{"compound": "Cs7Au4F", "space_group": "C2/m", "method": "DFT (r2SCAN)", "states at the Fermi level per eV per atom of its element (Au 5d)": 0.005, "states at the Fermi level per eV per atom of its element (F 2p)": 0.014}
{"compound": "PdPt2B", "space_group": "Pnma", "method": "DFT (r2SCAN)", "states at the Fermi level per eV per atom of its element (Pd 4d)": 0.34, "states at the Fermi level per eV per atom of its element (Pt 5d)": 0.38, "states at the Fermi level per eV per atom of its element (B 2p)": 0.18}
{"compound": "Ta₃V₈W", "space_group": "P3m1", "method": "DFT (r2SCAN)", "states at the Fermi level per eV per atom of its element (Ta 5d)": 0.20, "states at the Fermi level per eV per atom of its element (V 3d)": 0.57, "states at the Fermi level per eV per atom of its element (W 5d)": 0.20}
{"compound": "Y2ZnSi", "space_group": "P21/m", "method": "DFT (r2SCAN)", "states at the Fermi level per eV per atom of its element (Y 4d)": 0.96, "states at the Fermi level per eV per atom of its element (Zn 3d)": 0.013, "states at the Fermi level per eV per atom of its element (Si 3p)": 0.13}